1. Y<sub>3</sub>Au<sub>3</sub>Ga<sub>8</sub> in C2/m, No. 12: r²SCAN Im ε<sub>inter</sub> at ħω = 0.5 eV 96, Im ε<sub>inter</sub> at ħω = 0.75 eV 58, Im ε<sub>inter</sub> at ħω = 1 eV 38, Im ε<sub>inter</sub> at ħω = 1.25 eV 32, Im ε<sub>inter</sub> at ħω = 1.5 eV 34, Im ε<sub>inter</sub> at ħω = 2 eV 24